Computed values

## isolated Ag atom dissolved interstitially in a-C:H (H atomic fraction 36%), charge +1, mean over cells
HSE06 on r²SCAN geometries results
remark: not checked against measurements; the glass is a bond-switching model
diffusion barrier for 10 Å of travel starting at the global-minimum site: 1.35 eV

## reaction Ru(cymene)(tmm)* → Ru(cyclo[C(CH(CH3)2)CHCHC(CH2)CHCH])(tmm)* + H* on Ru(0001), cymene: p-cymene, tmm: trimethylenemethane
harmonic transition-state theory on RPBE//rev-vdW-DF2 results
remark: an adsorbate's ring lies on the surface, and has nearly left its metal
log10(k_rev/s⁻¹) at 300 °C, per site at unit coverages: -10.6

## Zn7MgSe8 [F-43m, no. 216], interstitial H (H_i), an ordered alloy
r²SCAN with HSE06 band edges results
remark: a lower state may be missing; the host's gap may be too narrow
(-/+) defect level above the top of the valence band: 1.65 eV
(-/+) defect level below the bottom of the conduction band: 0.85 eV

## Ga2O3 [C2/m], β-gallia-type structure, axes b < c < a, β = 104°, in uniaxial strain normal to (010), lateral lattice held
r²SCAN results
separation of the gallium–oxygen neighbours most extended by the load at 0% applied tensile strain: 2.078 Å
separation of the gallium–oxygen neighbours most extended by the load at 1.2% applied tensile strain: 2.096 Å
separation of the gallium–oxygen neighbours most extended by the load at 3% applied tensile strain: 2.125 Å
separation of the gallium–oxygen neighbours most extended by the load at 6% applied tensile strain: 2.178 Å

## decomposition of surface-bound SiH2OH to surface-bound SiH2 and OH on silicon-terminated Mo5Si3(110)
harmonic transition-state theory on RPBE//rev-vdW-DF2 results
log10 of the forward rate constant in s⁻¹ at 200 °C: 3.5
log10 of the forward rate constant in s⁻¹ at 300 °C: 5.1
log10 of the forward rate constant in s⁻¹ at 400 °C: 6.3
log10(k_rev/s⁻¹) at 300 °C, per site at unit coverages: 9.3

## GaAs, Sn–vacancy complex (Sn_Ga–V_As), charge +1, spin 1/2, about Cs symmetry, nucleus: Ga with 4 As at 2.45 to 2.46 Å, 4.13 Å from the atom with the most spin, mean of 2 alike
HSE results
remark: this charge is never the stable one; the isotropic part lacks core polarization
⁶⁹Ga isotropic hyperfine coupling: 116 MHz
anisotropic part (A∥ − a_iso)/2 of the ⁶⁹Ga hyperfine interaction: 5.83 MHz

## amorphous SiO2 surface with 4.1 OH groups per nm², band of the wag of CH2 bonded to C and N (mixed with the umbrella of CH3 bonded to C; 2 modes per cell) at the reacting site after the step O-H* + SiMe3(NEt2) → O-SiMe2(NEt2)* + CH4, 1.5 nm² cell
GGA-PBEsol results
remark: not checked against measurements; one small patch, and a learned potential made the glass; the product may have lower forms; rough, from few k-points
IR intensity per cell summed over both in-plane directions: 62 km/mol

## amorphous Ta2O5 with 4.7 OH per nm², surface O atom (bonded to H and Ta, and to Zr of the adsorbate; donating an H bond to O; 1.1 Å below the adsorbate-free surface's top heavy atom) beside the adsorbed product of the step O-Zr(NMe2)3* + H2O → O-Zr(NMe2)2(OH)* + HNMe2 (earlier: Zr(NMe2)4 binds at O-H and loses NMe2 as HNMe2), coverage 0.79 per nm²
PBEsol ΔSCF on r²SCAN+rVV10 geometries results
remark: its lab check passed, but had no case like this; one small patch, and a learned potential made the glass; the surface is metastable, as it has a lower form; one NMe2 had taken a further hydrogen beforehand, which the equation doesn't show; the product may have lower forms
O 1s core-level binding energy (CLBE, from the surface's pre-adsorption vacuum level, aligned to one measured peak): 536.32 eV
O 1s core-level shift with respect to the substrate line: 0.98 eV

## amorphous InGaZnO4 quenched at 270 K/ps, O atom (neighbours Ga at 1.84 Å (which has 4 O), Zn at 1.97 Å (4 O), In at 2.08 Å (6 O)), defect-free, quenched sample 6, 1 eV broadening, energy scale calibrated to ZnO's measured peak
LAK with a full core hole on r²SCAN geometries results
remark: such values missed their lab check; a learned potential made the glass
O K-edge onset energy (σ = 0.25 Mb): 531.69 eV
spectral centroid E_c of the oxygen K-edge absorption in the range 528 to 548 eV: 538.92 eV
O K-edge XANES peak energy (peak 1 of 3): 533.6 eV
position of the 2nd of 3 oxygen K-edge absorption peaks: 538.1 eV
E_peak (O K-edge absorption, peak 3 of 3): 544.1 eV

## the reaction H2O* + O* → 2 OH* on Ni/Si-terminated NiSi(111) precovered with 13.0 O per nm², 1.16 nm² cell
optB88-vdW//rev-vdW-DF2 results
remark: the same calculation in rev-vdW-DF2 missed its lab check on clean surfaces' barriers; the layer has a lower arrangement that the search missed; the surface itself rearranges; the layer rearranges into a lower form than its reference; may include a further rebuilding of the surface; the top lies below the separated reactants or products
TS energy shift, covered minus clean surface, gas-referenced: -1.99 eV

## first intermediate in the aqueous cleavage of the Si-Si bond of SiH3-SiH3 (a cluster model of silicon) by F⁻, 2 further explicit waters, etchant at 1 mol/L, associative path; at this point: adduct
B3LYP-D4/C-PCM results
length of the Si–Si bond to the leaving group: 2.349 Å
d(Si–F) of the new bond: 1.940 Å
bond angle between the newly attached and departing groups: 90 deg

## pyridine adsorbed on hydroxylated tetragonal SrTiO3(001), SrO-ended, with 3.3 OH that bridge two Sr and 3.3 lattice OH per nm², coverage 0.83 per nm², intact
r²SCAN+rVV10 results
remark: the real surface's reconstruction is left out; the surface is metastable, as it has a lower form
shortest N-Sr bond length between adsorbate and surface: 2.83 Å

## SiH3CH3 on Si-precovered (13.7 nm⁻²), Si-terminated NbSi2(10-12), 1.53 nm² cell
RPBE//rev-vdW-DF2 results
remark: the same calculation in rev-vdW-DF2 missed its lab check on clean surfaces; the layer has a lower arrangement that the search missed
adsorbate binding energy (negative = attractive): 0.23 eV

## amorphous HfO2 on an amorphous In3GaZn2O8 substrate, O atom (bonded to 1 Zn at 1.98 Å, 1 Hf at 2.01 Å and 1 In at 2.11 Å; 6.5 Å from the defect's centre; 0.7 Å into the amorphous In3GaZn2O8 from the interface) at an O vacancy with added 2 H (charge +4; 0.3 Å into the amorphous In3GaZn2O8 from the interface) in a stack
PBEsol ΔSCF on HSE06 geometries results
remark: atoms' shifts narrowly missed their lab check; one small model of the interface; includes a wider rearrangement of the stack; the passivant doesn't stay bonded at the defect
O 1s chemical shift relative to the same atom in the absence of the defect: 0.58 eV
O 1s initial-state shift referenced to the same atom without the defect: 0.57 eV
final-state contribution to the O 1s core-level shift relative to the same atom without the defect: 0.01 eV

## amorphous oxide of Ga and Zn in the atomic ratio 5:1, O atom (bonded to 3 Ga; 2.96 Å from the defect) at an O vacancy (charge +2; the missing O was bonded to 3 Ga and 1 Zn; nearest metals Ga at 1.9 Å, Ga at 2.3 Å, Zn at 2.5 Å, Ga at 2.8 Å and Ga at 3.0 Å)
r²SCAN results
remark: such values missed their lab check; a learned potential made the glass; includes a lasting rearrangement of the glass
¹⁷O quadrupolar coupling constant C_Q: 5.90 MHz
asymmetry parameter of the nuclear quadrupole interaction: 0.28

## an O vacancy holding one H in amorphous In-Mg oxide (In:Mg = 5:1), mean over sites
HSE results
remark: a learned potential made the glass; not checked against measurements; only 6 of 12 sites gave a value; leaves out levels buried in the valence band, so may be too shallow; some of its traps are shallow in r2SCAN, and may ionise in a larger cell
position of the filled Kohn-Sham defect state relative to the CBM, q = -1: -0.57 eV